Hf4Si2CO (P-3m1) by PBEsol => volume 14.8 Å³ per atom